Calculated properties

## RuFeVGe in F-43m, No. 216
r2SCAN meta-GGA results
electron occupation of the 4s subshell per germanium atom: 1.3
EF-referenced center of mass of the occupied Ge 4s partial DOS: -10.42 eV
electron occupation of the 4p subshell per germanium atom: 3.1
EF-referenced center of mass of the occupied Ge 4p partial DOS: -4.77 eV

## MoZr2B2 in P4/mbm, No. 127
r2SCAN meta-GGA results
wavelength of the dip in R(λ): 580 nm
R at the reflectance dip: 44 %